Simulation summary

At the r2SCAN level, LiBiO₂ (Pccm, orthorhombic) shows a mean electron effective mass of 0.32 m_e. At the r2SCAN level, AsTeI (P3m1) shows a mean electron effective mass of 0.55 m_e. At the r2SCAN level, LuInS2 (R-3m) shows a mean electron effective mass of 0.86 m_e. At the r2SCAN level, copper antimony diselenide (CuSbSe₂) (P3m1, trigonal) shows a mean electron effective mass of 0.23 m_e. At the r²SCAN+rVV10 level, In₄Te₄SeS (P1, triclinic) shows a mean electron effective mass of 0.18 m_e. At the r²SCAN+rVV10 level, Tl₃(SeO₃)F (R3m, rhombohedral) shows a mean electron effective mass of 0.35 m_e. According to r2SCAN, Li₂MnN₂ (P-3m1, trigonal) has a mean electron effective mass of 1.21 m_e. At the r2SCAN level, Mg₂InO₂(BO₃) ludwigite shows a mean electron effective mass of 0.40 m_e. According to r2SCAN, YCuTe₂ (P3m1, trigonal) has a mean electron effective mass of 0.61 m_e. According to r2SCAN, PbSiO4 (I41/amd) has a mean electron effective mass of 0.21 m_e. At the r2SCAN level, TaNbSe₂Cl₂ (Pmn2₁, orthorhombic) shows a mean electron effective mass of 0.93 m_e. According to r²SCAN+rVV10, Cu₂HfBr₆ (R-3, rhombohedral) has a mean electron effective mass of 1.63 m_e. At the r2SCAN level, Ta2NbN3S3 (Pmmn) shows a mean electron effective mass of 0.59 m_e. At the r2SCAN level, Cr₂Se₂S (C2/m, monoclinic) shows a mean electron effective mass of 0.63 m_e. At the r²SCAN+rVV10 level, MnPSe3 (R-3) shows a mean electron effective mass of 1.08 m_e. At the r2SCAN level, CuGa₅Se₈ (P-42m, tetragonal) shows a mean electron effective mass of 0.16 m_e. At the r2SCAN level, In₃AlAs₂Te₃ (Cm, monoclinic) shows a mean electron effective mass of 0.11 m_e. According to r²SCAN+U+rVV10, CrOBr (Pmmn) has a mean electron effective mass of 1.59 m_e. At the r²SCAN+rVV10 level, Li4CuCl3 (Pm-3m) shows a mean electron effective mass of 0.49 m_e. According to r²SCAN+D4, LiCu₅I₆ (P3m1, trigonal) has a mean electron effective mass of 0.26 m_e. At the HSE06 with spin-orbit coupling where it matters level, Ca₂ThAs₂Br₂ (R-3m, rhombohedral) (carriers: electrons) shows a mean electron effective mass of 0.54 m_e. According to r2SCAN, zinc titanium nitride (ZnTiN₂) (Pna2₁, orthorhombic) has a mean electron effective mass of 1.13 m_e. At the r2SCAN level, BaGeN2 (I-42d) shows a mean electron effective mass of 1.03 m_e. According to r²SCAN+rVV10, Li₃CuCl₄ (Pm-3m, cubic) has a mean electron effective mass of 0.35 m_e. At the r2SCAN level, CsAgCl₂ (Cmcm, orthorhombic) shows a mean electron effective mass of 0.43 m_e. According to r2SCAN, boron thiophosphate (BPS₄) (I222, orthorhombic) has a mean electron effective mass of 1.06 m_e. According to r²SCAN+rVV10, KLiGa2Sb2 (P3m1) has a mean electron effective mass of 0.33 m_e. According to r2SCAN, LiBeAs (Pnma, orthorhombic) has a mean electron effective mass of 0.50 m_e. At the r²SCAN+rVV10 level, LiYCu4Te4 (P2/m) shows a mean electron effective mass of 0.43 m_e. According to r²SCAN+rVV10, Tl₂PdI₄ (P4/mmm, tetragonal) has a mean electron effective mass of 0.53 m_e. At the r2SCAN level, CsPb₂Ta₃O₁₀ (Amm2, orthorhombic) shows a mean electron effective mass of 0.62 m_e. According to r2SCAN, NaNbSe2 (P63/mmc) has a mean electron effective mass of 0.60 m_e.